{"compound": "monoclinic C2H6Mg", "space_group": "P21/c", "method": "PET-MAD-S 1.6+D3(BJ) (machine-learned potential)", "mean atomic volume [Å3/atom]": 8.2}
{"compound": "cubic Ba2RuFeO6 (barium ruthenium iron oxide)", "space_group": "Fm-3m", "method": "DFT (PBEsol)", "remark": "doubtful", "mean atomic volume [Å3/atom]": 12.6}
{"compound": "rhombohedral SrCa3Hf4Sb8 (strontium calcium hafnium antimonide)", "space_group": "R-3m", "system": "at 6 GPa", "method": "DFT (PBEsol)", "mean atomic volume [Å3/atom]": 25.2}
{"compound": "Fe2Ru2Pt4Ni5", "space_group": "Cm", "method": "DFT (PBEsol)", "mean atomic volume [Å3/atom]": 12.6}
{"compound": "cubic intermetallic CaLi", "space_group": "Pm-3m", "method": "DFT (r2SCAN)", "mean atomic volume [Å3/atom]": 32.1}
{"compound": "Ca3CdO4", "space_group": "Pmmm", "method": "DFT (PBEsol)", "mean atomic volume [Å3/atom]": 13.4}
{"compound": "monoclinic ordered In0.75Al0.25Sb", "space_group": "C2/m", "system": "C2/m atomic arrangement with 46% mixed pairs", "method": "DFT (PBEsol)", "mean atomic volume [Å3/atom]": 26.4}
{"compound": "tetragonal ordered Cd0.5Zn0.5S", "space_group": "P4/mmm", "method": "N12", "mean atomic volume [Å3/atom]": 17.9}
{"compound": "tetragonal intermetallic TaNi6Cd", "space_group": "P4/mmm", "system": "-2% biaxial strain parallel to (001)", "method": "DFT (PBEsol)", "mean atomic volume [Å3/atom]": 11.9}
{"compound": "orthorhombic intermetallic NbMoAuAl5", "space_group": "Pmm2", "method": "r2SCAN+D3(BJ)+SOC", "mean atomic volume [Å3/atom]": 15.3}
{"compound": "orthorhombic Hg3BeS4 (mercury beryllium sulfide)", "space_group": "Amm2", "method": "SOGGA11", "mean atomic volume [Å3/atom]": 24.7}
{"compound": "InB6As7", "space_group": "R3", "method": "GFN1-xTB (tight binding)", "mean atomic volume [Å3/atom]": 14.4}
{"compound": "TaNi7", "space_group": "Fm-3m", "system": "+3% uniaxial strain along [110]", "method": "EAM (force field)", "mean atomic volume [Å3/atom]": 11.6}
{"compound": "Hf2CoAl4", "space_group": "Cm", "method": "PET-OMat-S (machine-learned potential)", "mean atomic volume [Å3/atom]": 16.7}
{"compound": "trigonal Hf2WS2Se4", "space_group": "P3m1", "system": "+1.2% strain applied along the [1-100] axis", "method": "r2SCAN+rVV10", "mean atomic volume [Å3/atom]": 23.4}
{"compound": "tetragonal intermetallic La3Au2", "space_group": "I4/mmm", "method": "SevenNet-l3i5 (machine-learned potential)", "remark": "doubtful: it relaxed to a cell whose proportions differ from the given one's by over 8%", "mean atomic volume [Å3/atom]": 30.2}
{"compound": "SnHfMoS6", "space_group": "P3m1", "system": "at 2 GPa", "method": "r2SCAN+rVV10", "mean atomic volume [Å3/atom]": 20.0}
{"compound": "GeMnSe4", "space_group": "C2/m", "method": "r2SCAN+rVV10", "mean atomic volume [Å3/atom]": 21.9}
{"compound": "NbTa2Fe3", "space_group": "P4/mmm", "method": "PET-OMat-S (machine-learned potential)", "mean atomic volume [Å3/atom]": 14.4}
{"compound": "Li2ZnSiSe2Te2", "space_group": "C2", "method": "DFT (PBEsol)", "mean atomic volume [Å3/atom]": 25.0}
{"compound": "tetragonal intermetallic Nb8Au", "space_group": "I4/mmm", "system": "-2% biaxial strain parallel to (001)", "method": "DFT (r2SCAN)", "mean atomic volume [Å3/atom]": 17.6}
{"compound": "TaPCl", "space_group": "Cm", "system": "-1% biaxial strain in the (001) plane", "method": "r2SCAN+D3(BJ)", "mean atomic volume [Å3/atom]": 18.7}
{"compound": "orthorhombic intermetallic Ni5In2", "space_group": "Cccm", "system": "-1.5% biaxial strain parallel to (001)", "method": "DFT (PBEsol)", "mean atomic volume [Å3/atom]": 12.9}
{"compound": "AlB2-type NbB2", "method": "DFT (LDA)", "mean atomic volume [Å3/atom]": 8.9}